First-principles data

uncovered (110) face of molybdenum, Cr atom (bonded to 6 C) of intact adsorbed Cr(CO)6, at a coverage of 0.89/nm² by PBEsol ΔSCF on r2SCAN+rVV10 geometries (remark: not checked against measurements; less sure for a transition metal in a compound) -> core-level Cr 2p3/2 binding-energy shift (relative to Cr bonded to 6 C in gaseous Cr(CO)6, after adding the adsorbate-free surface's work function) -2.59 eV
the reaction (CH3)2NNH2* → CH3N(CH2)NH2* + H* on Ir(111) precovered with 1.9 (Cp) per nm², 1.61 nm² cell by r2SCAN+rVV10//rev-vdW-DF2 (remark: the same calculation in rev-vdW-DF2 missed its lab check on clean surfaces' barriers; the layer has a lower arrangement that the search missed) -> activation barrier from the adsorbed reactant 0.74 eV
aqueous cleavage of the Si-O bond of Si(C(CH3)3)(OH)2-OSiH3 (a cluster model of a low-k film or a silane's monolayer) by acid hydrolysis with H3O⁺, 3 additional explicit water molecules, 1 M etchant, associative mechanism by r2SCAN-D4/SMD//B3LYP-D4 (remark: this method missed its lab check; probably too high, as the hydronium must stay beside the bond) -> Gibbs energy of the reactant complex relative to the separated reactants (25 °C) 23.3 kJ/mol, Gibbs energy of the first transition state relative to the separated reactants (Si-O forms and 2 H transfers, 25 °C) 101.3 kJ/mol, Gibbs energy of the intermediate relative to the separated reactants (adduct, 25 °C) 102.9 kJ/mol, Gibbs energy of the product complex relative to the separated reactants (25 °C) 42.8 kJ/mol
Ga$_2$O$_3$ in the amorphous state, Ga atom (bonded to 5 O; 3.85 Å from the defect) at interstitial H (charge -1; as a hydroxyl; nearest metals Ga at 2.4 Å, Ga at 2.5 Å, Ga at 2.6 Å, Ga at 2.6 Å and Ga at 2.9 Å) by LAK on r2SCAN geometries (remark: such values missed their lab check; a learned potential made the glass; metals trap two of the electrons; includes a lasting rearrangement of the glass) -> quadrupole coupling C_Q of ⁷¹Ga -14.9 MHz